{"formula": "bismuth(III) selenide (Bi2Se3)", "sg": "P21/m", "case": "neutral Se-on-Bi antisite (Se(Bi)) (site 2 of 2), selenium-rich, 40 atoms/cell", "xc": "PET-OMAD-S (machine-learned potential)", "formation energy [eV]": 0.97}
{"formula": "Ge2Sb4STe7", "sg": "Cm", "case": "neutral Te vacancy (site 4 of 7), 42-atom cell, from the pure elements", "xc": "MS-PBEl", "remark": "doubtful: it includes the strain energy of another functional's geometry", "formation energy [eV]": 1.44}
{"formula": "Zn5Hg2Se2Te5", "sg": "P1", "case": "neutral Zn monovacancy (V(Zn)) (site 5 of 5), relative to the pure elements, supercell of 28 atoms", "xc": "PET-OMat-S (machine-learned potential)", "formation energy [eV]": 2.10}
{"formula": "V3PdCu", "sg": "I4mm", "case": "neutral Cu-on-Pd antisite, 25-atom cell, from the pure elements", "xc": "PET-MAD-S 1.6 (machine-learned potential)", "formation energy [eV]": 0.71}
{"formula": "PbCs2Cl2At2", "sg": "I4/mmm", "case": "neutral H interstitial (H(i)), relative to the pure elements, supercell of 35 atoms", "xc": "HSE06 hybrid DFT", "remark": "doubtful: it includes the strain energy of another functional's geometry", "formation energy [eV]": 2.22}
{"formula": "Zr7Te", "sg": "Fm-3m", "case": "neutral Te monovacancy (V(Te)), zirconium-rich, 32 atoms/cell", "xc": "DFT (PBEsol)", "formation energy [eV]": 3.16}
{"formula": "Na3Sr2CaSb2Bi", "sg": "Amm2", "case": "neutral Bi vacancy, 36-atom cell, from the pure elements", "xc": "DFT (PBEsol)", "remark": "doubtful", "formation energy [eV]": 2.74}
{"formula": "ZnCu3Au12", "sg": "P4/mmm", "case": "neutral Au monovacancy (V(Au)) (site 4 of 5), relative to the pure elements, supercell of 32 atoms", "xc": "DFT (PBEsol)", "formation energy [eV]": 0.84}
{"formula": "BiAu3Sr2", "sg": "Fmmm", "case": "neutral Au self-interstitial (Au(i)), relative to the pure elements, supercell of 36 atoms", "xc": "r²SCAN+D3(BJ)-ATM", "formation energy [eV]": 0.88}
{"formula": "ScSr2SbO6", "sg": "C2/m", "case": "neutral Li interstitial (Li(i)), relative to the pure elements, supercell of 30 atoms", "xc": "HSE06 hybrid DFT", "remark": "doubtful: it includes the strain energy of another functional's geometry", "formation energy [eV]": 2.85}
{"formula": "CoIr2Mn", "sg": "P4/mmm", "case": "neutral N interstitial (N(i)), relative to the pure elements, supercell of 32 atoms", "xc": "DFT-LDA", "remark": "doubtful: it includes the strain energy of another functional's geometry", "formation energy [eV]": -0.85}
{"formula": "LaCa4", "sg": "R-3m", "case": "neutral Ca monovacancy (V(Ca)) (next to 9 Ca and 3 La), calcium-rich, 35 atoms/cell", "xc": "r2SCAN meta-GGA", "formation energy [eV]": 1.25}
{"formula": "In2Pd4CaSr", "sg": "P-6m2", "case": "neutral Sr monovacancy (V(Sr)), relative to the pure elements, supercell of 32 atoms", "xc": "r2SCAN meta-GGA", "remark": "doubtful", "formation energy [eV]": 3.33}
{"formula": "Ag2PtBa4", "sg": "P-1", "case": "neutral Ag-on-Pt antisite (Ag(Pt)), relative to the pure elements, supercell of 35 atoms", "xc": "MACE-MPA-0 (machine-learned potential)", "formation energy [eV]": 1.40}
{"formula": "MgAs2O6", "sg": "P-31m", "case": "neutral As monovacancy (V(As)), relative to the pure elements, supercell of 27 atoms", "xc": "GAM", "remark": "doubtful: it includes the strain energy of another functional's geometry", "formation energy [eV]": 10.62}
{"formula": "PdNbZr2", "sg": "P4/mmm", "case": "neutral Zr-on-Pd antisite (Zr(Pd)), relative to the pure elements, supercell of 32 atoms", "xc": "DFT (PBEsol)", "formation energy [eV]": 1.91}
{"formula": "WFr2F6", "sg": "Fm-3m", "case": "neutral Fr self-interstitial (Fr(i)), relative to the pure elements, supercell of 36 atoms", "xc": "PET-MAD-S 1.6 (machine-learned potential)", "formation energy [eV]": 0.54}
{"formula": "ZnHgCd2S4", "sg": "Pmm2", "case": "neutral Cd monovacancy (V(Cd)), relative to the pure elements, supercell of 32 atoms", "xc": "r²SCAN+SOC", "remark": "doubtful: it includes the strain energy of another functional's geometry", "formation energy [eV]": 4.20}
{"formula": "NiPd3Ge4", "sg": "Pm", "case": "neutral Pd monovacancy (V(Pd)) (site 2 of 3), relative to the pure elements, supercell of 32 atoms", "xc": "SevenNet-l3i5 (machine-learned potential)", "formation energy [eV]": 1.22}
{"formula": "In4BSb5", "sg": "Cm", "case": "neutral O interstitial (O(i)), relative to the pure elements, supercell of 30 atoms", "xc": "HSE06 hybrid DFT", "remark": "doubtful: it includes the strain energy of another functional's geometry", "formation energy [eV]": -3.03}
{"formula": "AlIn4P3As2", "sg": "Imm2", "case": "neutral Al-on-As antisite (Al(As)), relative to the pure elements, supercell of 30 atoms", "xc": "r2SCAN meta-GGA", "formation energy [eV]": 3.22}
{"formula": "NbTa2TiC4", "sg": "P4/mmm", "case": "neutral C monovacancy (V(C)) (next to 1 Nb, 4 Ta and 1 Ti), relative to the pure elements, supercell of 32 atoms", "xc": "PET-MAD-S 1.6 (machine-learned potential)", "formation energy [eV]": 0.91}
{"formula": "InPd", "sg": "P6/mmm", "case": "neutral He interstitial (He(i)), indium-rich, 36 atoms/cell", "xc": "SOGGA", "remark": "doubtful: it includes the strain energy of another functional's geometry", "formation energy [eV]": 0.53}
{"formula": "ZnMg5O6", "sg": "P4/mmm", "case": "neutral Zn-on-Mg antisite (Zn(Mg)) (site 3 of 3), relative to the pure elements, supercell of 48 atoms", "xc": "DFT-LDA", "remark": "doubtful: it includes the strain energy of another functional's geometry", "formation energy [eV]": 3.01}